Simulation summary

We ran MS-PBEl on In5GaP4Sb2 (Cm) (remark: doubtful: it includes the strain energy of another functional's geometry) and found that its ΔH_mix relative to Ga3P2Sb (Cm) and In3P2Sb (Cm) is 7.868 meV per atom.